First-principles data

| crystal | space group | system | theory | remark | result |
|---|---|---|---|---|---|
| SrCa3O4 | C2/m | - | revTPSS | doubtful: it includes the strain energy of another functional's geometry | E_form -2.93 eV per atom |
| ordered YCI0.5Br0.5 | - | atomically thin sheet, uniaxial ε = +2% along the shortest lattice translation | r2SCAN | - | DOS within ~0.2 eV of EF 0.308 states/eV per atom |
| AlGa5P6 | Pm, No. 6 | (001) plane strained biaxially by +1.5% | PET-OMat-S (machine-learned potential) | - | average volume per atom 21.4 A^3/atom |
| GaN | - | atomically thin sheet | GFN1-xTB (tight binding) | without LO-TO splitting | highest-frequency Γ mode without LO–TO splitting 542 cm-1 |
| Pb4Sb2S5Te2 | R-3m | -2.4% uniaxial strain along [1-100], other dimensions held | r²SCAN+rVV10 | - | hole eff. mass (directional harmonic avg.) 0.115 m₀; strain energy 4.860 meV atom⁻¹; applied uniaxial stress (σ > 0 for tension) -2.334 GPa |
| Ba2PbSn3O9 | P4/mmm | +2% uniaxial strain along [100] | PBEsol | doubtful | hole eff. mass (directional harmonic avg.) 1.078 m₀ |
| LaLiSb2 | P4/nmm, No. 129 | (001) plane strained biaxially by -0.75% | PBEsol | - | strain perpendicular to the (001) plane 1.163 % |
| WMo3O12 | Pm | +1.5% biaxial strain in the (001) plane | LDA | - | hole eff. mass (directional harmonic avg.) 1.749 m₀ |